First-principles data

r2SCAN meta-GGA run on Mo [Im-3m], cleavage through a sheet of interstitial H in the (100) plane, 2.52 H per nm² or 1 per 4 primitive cells of the plane, neutral cell, cut between atomic planes 1.58 Å apart (remark: r2SCAN probably overstates the clean faces' magnetism) finished: change in relaxed cleavage energy per hydrogen atom (energy of segregation from the crystal to the cleaved surface, negative means embrittlement) = -1.42 eV, relative change in relaxed work of separation with respect to the pure crystal = -8.4 %
r2SCAN+rVV10 run on amorphous SiO2 surface with an OH density of 4.1 nm⁻², etch step (*O)2Si(OH)2 + H2O(g) → (*O)Si(OH)3 + *OH (H2O breaking the Si-O back bond), at a site where one Si atom starts bonded to O at 1.60, O at 1.63, O at 1.64, O at 1.64 Å, 1.45 nm² cell (remark: not checked against measurements; one patch of a glass that a learned potential made; one site of one small amorphous model; the surface is metastable, as it has a lower form) finished: reaction energy ΔE_r from the isolated reactants to the product = -0.35 eV, reaction energy relative to the separated reactants, at the most favorable site found = -0.47 eV
r2SCAN meta-GGA run on amorphous In2O3 (a-In2O3), O atom (bonded to 5 In; to 4 In without the defect; 3.79 Å from the defect) at an O vacancy holding two H (charge +2; as one H on metal and a hydroxyl; the missing O was bonded to 4 In; nearest metals In at 2.1 Å, In at 2.1 Å, In at 2.4 Å, In at 2.6 Å and In at 3.5 Å) (remark: not checked against measurements; a learned potential made the glass; without the cell's charged background, about 0.2 eV higher per unit of positive charge; with the core hole its sign may differ) finished: initial-state ΔBE(O 1s) vs. the O mean in the defect-free film = 0.39 eV, initial-state oxygen 1s core-electron binding energy minus that of the same atom without the defect = 0.31 eV
dielectric-dependent range-separated hybrid r2SCAN run on Mn on Pt's site in free-standing monolayer 1T-PtSe2 (remark: a charge is only barely stable) finished: stable charge state at midgap Fermi level = 0.00 e, maximum stable charge state = 1 e, q_min (stable charge states) = -1 e
r2SCAN+rVV10 run on tin-doped HfO2 in the polar Pca2_1 phase, Sn on 6.25% of cation sites, (001) film at 0% biaxial strain, one quasi-random Hf30Sn2O64 cell, uniform polarization reversal with the polar and spacer layers swapping roles finished: average anion displacement relative to the cations = 0.561 Å, effective charge per anion over the polarisation reversal path = -1.94 e
PBEsol on r2SCAN geometries run on added rhodium atom in amorphous SiOₓ at x = 1.5, mean over cells' lowest sites (remark: not checked against measurements; the glass is a bond-switching model; charge or spin leaves the guest in some cells; inside a band) finished: (3+/2+) charge transition level above the VBM = -1.58 eV, (2+/+) charge transition level above the VBM = -0.67 eV
optB86b-vdW on r2SCAN geometries run on VN [P-6m2], Ge on N's site, rich limits set by the pure elements or spontaneous vacancies, ignoring other compounds (remark: not checked against measurements) finished: Ge impurity formation energy in the V-rich limit, referenced to bulk Ge = 4.92 eV, Ge impurity formation energy in the N-rich limit, referenced to bulk Ge = 7.65 eV
r2SCAN meta-GGA run on amorphous Ga2O3 (a-Ga2O3), O atom (bonded to 3 Ga; 2.78 Å from the defect) at an O vacancy (charge 0; the missing O was bonded to 2 Ga; nearest metals Ga at 1.4 Å, Ga at 1.6 Å, Ga at 2.7 Å, Ga at 3.6 Å and Ga at 3.6 Å) (remark: such values missed their lab check; a learned potential made the glass) finished: NQCC C_Q for ¹⁷O = 6.60 MHz, EFG asymmetry parameter η = 0.21
ωB97M-V//ωB97X-D3(BJ) run on gas-phase ion-pair formation e⁻ + ScCp2Br → ScCpBr⁺ + Cp⁻ + e⁻ (remark: not checked against measurements) finished: E_th (thermochemical, 0 K) = 8.46 eV
PBEsol on HSE06 geometries run on MgO [Fm-3m], Ag on Mg's site, charge +1, spin 1, about Oh symmetry, nucleus: O with 5 Mg at 2.11 to 2.13 Å and 1 Ag at 2.15 Å, 2.15 Å from the atom with the most spin, mean of 6 alike finished: isotropic hyperfine interaction with the oxygen-17 nucleus = -21.6 MHz, uniaxial hyperfine constant b of the oxygen-17 nucleus (A∥ = a + 2b) = -15.3 MHz, e²qQ/h for ¹⁷O = -4.46 MHz, integrated spin magnetization in the atom's Voronoi volume = 0.186 electrons
harmonic transition-state theory on r2SCAN+rVV10//rev-vdW-DF2 run on the reaction cyclo[C(CHCH3)CHCHCHCH]* + O* → cyclo[C(CHCH2)CHCHCHCH]* + OH* on Rh(100) (remark: the same calculation in rev-vdW-DF2 missed its lab check on barriers; a lower path, on which other bonds change too, may exist) finished: log10 k_fwd (s⁻¹ per site, unit coverages) at 200 °C = 1.8, log10 k_fwd (s⁻¹ per site, unit coverages) at 300 °C = 3.6, log10 k_fwd (s⁻¹ per site, unit coverages) at 400 °C = 4.9, log10(k_rev/s⁻¹) at 300 °C, per site at unit coverages = 0.6
a collision-limit estimate on CCSD(T)//PBE0-D3(BJ) with Lindemann falloff run on gas-phase reaction IrO3 → IrO2 + O (remark: not checked against measurements; the program warned about an electronic state) finished: log10(k_max / s⁻¹) at 300 °C in 100 Pa N2, with k_max an upper bound on the rate constant = -24.2
LDA on r2SCAN+rVV10 geometries run on shorted MIM capacitor with a wurtzite Al0.67Sc0.33N(0001) dielectric and Mo(110) electrodes, 8 cation planes thick, ordered alloy with zigzag chains of the rarer cation, bcc Mo strained to fit the film, single domain, with Ga in place of all the outermost cations at its top interface, polarized away from the top interface (remark: not checked against measurements; an interface reacted) finished: E_⊥ in the film (normal to the film plane, negative if opposing P) = 4.4 MV/cm
ωB97X-D3(BJ) run on gaseous Se(OiPr)2, name: diisopropoxoselenium finished: charge on the Se atom from Hirshfeld population analysis (HPA) = 0.21 e, Hirshfeld charge on each isopropoxo ligand = -0.11 e
r2SCAN meta-GGA run on a-InGaZnO (In:Ga:Zn = 1:2:1), O atom (bonded to 2 Ga and 1 Zn; to 3 Ga and 1 Zn without the defect; 1.68 Å from the defect) at an O vacancy with two H 2.2 and 4.7 Å away (charge +2; as one H on metal and a hydroxyl; the missing O was bonded to 2 In, 1 Ga and 1 Zn; the metals nearest to the vacant site are Zn at 2.0 Å, Ga at 2.1 Å, In at 2.5 Å, In at 2.9 Å and Ga at 3.2 Å) (remark: not checked against measurements; a learned potential made the glass; without the cell's charged background, about 0.2 eV higher per unit of positive charge; with the core hole its sign may differ) finished: initial-state ΔBE(O 1s) vs. the O mean in the defect-free film = 0.43 eV, initial-state oxygen 1s core-electron binding energy minus that of the same atom without the defect = 0.40 eV
r2SCAN on HSE06 geometries run on hexagonal lanthanum(III) oxide, vacancy–fluorine defect pair (VO–FO), charge -2, spin 3/2, on the O site with 6 La at a mean 2.73 Å and the O site with 4 La at a mean 2.39 Å, about Cs symmetry, nucleus: O with 4 La at 2.30 to 2.48 Å, 4.63 Å from the atom with the most spin (remark: the ground state is unsure) finished: e²qQ/h for ¹⁷O = -1.20 MHz, integrated spin magnetization in the atom's Voronoi volume = 0.117 electrons
ωB97X-D3(BJ) run on gaseous Ti(OtBu)4⁺, doublet, cation of: tetrakis(tert-butoxo)titanium finished: charge on the Ti atom from Hirshfeld population analysis (HPA) = 0.63 e, least positive Hirshfeld charge on one tert-butoxo ligand = -0.02 e, most positive Hirshfeld charge on one tert-butoxo ligand = 0.41 e, Hirshfeld spin population ρ_spin(Ti) = 0.00, lowest Hirshfeld spin population on one tert-butoxo ligand = 0.00, highest Hirshfeld spin population on one tert-butoxo ligand = 0.95
r2SCAN + a Boltzmann size-effect model run on Rh3Li [#44], (110) top surface, current along [001], single crystal with fully diffuse surfaces (remark: not checked against measurements; its bulk resistivity comes from a calculation that missed its lab check) finished: film resistivity ρ at t = 5 nm, T = 295 K = 20.1 μΩ·cm, film resistivity ρ at t = 10 nm, T = 295 K = 15.9 μΩ·cm, film resistivity ρ at t = 20 nm, T = 295 K = 13.9 μΩ·cm
LAK on r2SCAN geometries run on amorphous InGaZnO4 (a-InGaZnO4), In atom (neighbours O at 2.08, 2.12, 2.14 and 2.20 Å; nearest metal Ga at 3.01 Å; 5.13 Å from the defect) with the most spin in its sphere at an O vacancy holding one H (charge 0; as H on metal; the missing O was bonded to 2 Ga and 2 Zn; nearest metals Zn at 1.7 Å, Zn at 2.0 Å, Ga at 2.2 Å, Ga at 2.4 Å and Zn at 3.4 Å) (remark: a learned potential made the glass; this form is never the stable one in HSE06) finished: s-like net spin within the atom's PAW radius = 0.045 electrons, n_p↑ − n_p↓ within the atomic PAW sphere = 0.072 electrons, d-orbital spin population in the atom's PAW sphere = 0.015 electrons
DFT (PBEsol) run on bulk diffusion of In in Ir (remark: the same calculation in r2SCAN missed its lab check) finished: In_Ir–V_Ir pair migration barrier = 2.76 eV
DFT (PBEsol) run on Co (cobalt metal) [#194], N atoms dispersed at random in the lattice interstices, 12.0 per 100 lattice sites, begun with parallel moments finished: typical spacing from one nitrogen atom to the closest other nitrogen atom = 2.67 Å, typical distance d(N–Co) to the closest Co atom = 1.81 Å, typical spacing from one cobalt atom to the closest other cobalt atom = 2.41 Å
LAK ΔSCF on r2SCAN geometries run on a-In-Ga-O (cation ratio In:Ga = 1:1), O atom (of a hydroxyl; neighbours Ga at 2.10 Å (which has 5 O), In at 2.19 Å (6 O), In at 2.28 Å (6 O); H at 0.975 Å; 0.98 Å from the defect) at interstitial H (charge +1; as a hydroxyl; nearest metals In at 2.5 Å, Ga at 2.7 Å, In at 2.7 Å, In at 2.8 Å and Ga at 2.9 Å) (remark: a learned potential made the glass; without the cell's charged background, about 0.2 eV higher per unit of positive charge) finished: core-electron binding energy shift ΔCEBE of O 1s from the O mean in the defect-free film = 1.42 eV
r2SCAN meta-GGA run on sphalerite-type AlN with Zn and Ge occupying 25% and 25% of the cation sublattice, respectively, stress-free, one quasi-random Al24Zn12Ge12N48 cell (remark: not checked against measurements) finished: unit-cell dimension a = 4.439 Å
rev-vdW-DF2 run on Ag in place of one Ni atom in the top plane of the ferromagnetic Ni(111) surface finished: z(Ag) − z(top atoms of clean surface) = 0.52 Å, off-center displacement of Ag = 0.52 Å, shortest d(Ag–Ni) = 2.57 Å, QTAIM charge of Ag = -0.11 e, net change in the slab magnetic moment = -1.0 μB, maximum relaxation distance of any host atom = 0.05 Å